1. Hf₂TiSnS₄Se₄ in No. 12: r²SCAN+D3(BJ) (remark: doubtful: the cell and its end members may not have kept one structure) enthalpy of mixing ΔH_mix from the P-3m1 end members HfTiS₂Se₂ and HfSnS₂Se₂ 21.73 meV atom⁻¹